DFT results

According to RPBE, a lone V ad-atom on Ni(111) (remark: the same calculation in r2SCAN+rVV10 missed its lab check on barriers; functionals disagree on its spin) has a hopping diffusion barrier in the easiest direction of 0.078 eV.
At the r2SCAN+rVV10 level, one Al adatom on Al(111) with substitutional Au at x = 0.25 in the first atomic layer (remark: not checked against measurements; the added element's arrangement is assumed) shows a hopping diffusion barrier in the easiest direction of 0.223 eV and a barrier for exchange with a surface atom of 0.353 eV.
At the r2SCAN+rVV10 level, an isolated Ga adatom on F-covered Si(111) (F bound 1:1 to the top-layer Si atoms) (remark: this method missed its lab check on barriers; may depend on the cell and k-mesh; an idealized termination) shows a hopping diffusion barrier in the easiest direction of 0.105 eV.
According to r2SCAN+rVV10 in VASP, an isolated Ga adatom on a 1T-HfS2 monolayer (remark: this method missed its lab check on barriers; may depend on the cell and k-mesh) has a hopping diffusion barrier in the easiest direction of 0.124 eV.
According to r2SCAN+rVV10, a lone Hf ad-atom on W(110) (remark: this method missed its lab check on barriers) has a hopping diffusion barrier in the easiest direction of 0.528 eV.
At the PBEsol level, an isolated Ti adatom on the bare InAs(110) surface (remark: the same calculation in r2SCAN+rVV10 missed its lab check on barriers; the adatom is metastable, as it's lower once it enters or rearranges the surface; it may sink or react before it hops; it lies within the top layers, so is no ordinary adatom; functionals disagree on its spin) shows a hopping diffusion barrier in the easiest direction of 1.850 eV.
At the r2SCAN+rVV10 level, a lone O ad-atom on Au(100) (remark: this method missed its lab check on barriers) shows a hopping diffusion barrier in the easiest direction of 0.065 eV.
At the r2SCAN+rVV10 level, a single Ge adatom on Cu(111) (remark: this method missed its lab check on barriers) shows a hopping diffusion barrier in the easiest direction of 0.067 eV.
According to PBEsol, a lone Na adatom on bare anatase TiO2(101) (remark: the same calculation in r2SCAN+rVV10 missed its lab check on barriers) has a hopping diffusion barrier in the easiest direction of 0.578 eV and a hopping diffusion barrier in the second easiest direction of 0.972 eV.
According to RPBE, an isolated Mo adatom on Ag(111) under 3% biaxial tensile strain (remark: not checked against measurements) has a hopping diffusion barrier in the easiest direction of 0.025 eV.
At the r2SCAN+rVV10 level, an isolated F adatom on the bare RuAl(110) surface (remark: this method missed its lab check on barriers; the slab's magnetism may be an artefact) shows a hopping diffusion barrier in the easiest direction of 0.051 eV.
According to PBEsol, a single Re adatom on Pt(111) (remark: the same calculation in r2SCAN+rVV10 missed its lab check on barriers) has a hopping diffusion barrier in the easiest direction of 0.540 eV and a barrier for exchange with a surface atom of 1.040 eV.